Computed values

Compound, Symmetry, Functional, Remark, Formation energy [eV/atom]
As₄S₃Te₃, C2/m, PET-OMat-S (machine-learned potential), doubtful: it includes the strain energy of another functional's geometry, 0.02
Hf₄ZrC₅ (hafnium zirconium carbide), R3̄m, PET-OMAD-S (machine-learned potential), -, -0.99
Ba₂SrZr₃O₉ (barium strontium zirconium oxide), P3̄m1, r²SCAN, doubtful: it includes the strain energy of another functional's geometry, -3.61
CNTi₄, P2/c, DFT-LDA, -, -1.24